formula, space group, case, method, computed smallest direct gap [eV]
PbSr3Te4, P4/mmm, -, hybrid DFT (HSE06), 1.847
Sr2MgBi2, Cmc21, "(100) surface, 9.7 Å film", hybrid DFT (HSE06), 0.713